First-principles data

According to HSEsol, Pd2NiTi3Ge3 (Amm2) has a calculated Eg of 0.00 eV.
At the N12-SX level, MgGeSe2 (P-3m1) shows a V/N of 21.5 A^3/atom.
At the SevenNet-l3i5 (machine-learned potential) level, GaAl6Sb3As4 (R3m) shows a shear modulus (VRH average) of 24.35 GPa, a modulus of elasticity (Hill average) of 63.89 GPa, an elastic modulus C11 of 89.56 GPa, an elastic modulus C12 of 37.36 GPa, an elastic modulus C13 of 38.78 GPa and an elastic modulus C33 of 101.7 GPa.
At the DFT-PBEsol level, IrCaAs (P-6m2) shows a heat of formation of -0.66 eV atom⁻¹.